DFT results

gadolinium bismuth gold oxide Gd<sub>2</sub>BiAuO<sub>6</sub> (P-1)
functional: hybrid DFT (HSE06)
computed band-gap energy: 1.71 eV